Task: estimate the HSE06-D3(BJ)//r2SCAN+rVV10 result for the etch step (*O)2(*SiCl)SiCl + HCl(g) → (*O)(*SiCl)SiCl2 + *OH (HCl breaking the Si-O back bond; O inserted in two of its back bonds) on Si(100)-2×1 with the dangling bond of every dimer atom saturated by one Cl (A_cell = 1.18 nm²) (remark: its k-points omit Γ, so the gap may be too wide).
Answer: calculated gap of the thin slab with its surface states (before the step) 2.07 eV, highest occupied level of the slab (before the step, relative to vacuum) -6.54 eV, lowest unoccupied level of the slab (before the step, relative to vacuum) -4.48 eV and calculated gap of the thin slab with its surface states (with the products adsorbed) 2.11 eV

Q: What does HSE06-D3(BJ)//r2SCAN+rVV10 give for the etch step (*O)3Si(OH) + H2O(g) → (*O)2Si(OH)2 + *OH (H2O breaking the Si-O back bond, with a neighbouring group of the surface as the proton's relay) on hydroxylated (101) face of α-cristobalite (SiO2) bearing 4.9 Q³ silanols per nm² (A_cell = 1.63 nm²)?
A: The calculated gap of the thin slab with its surface states (before the step) is 7.75 eV, the highest occupied level of the slab (before the step, relative to vacuum) is -9.19 eV, the lowest unoccupied level of the slab (before the step, relative to vacuum) is -1.44 eV, the calculated gap of the thin slab with its surface states (at the transition state) is 7.26 eV and the calculated gap of the thin slab with its surface states (with the products adsorbed) is 7.60 eV.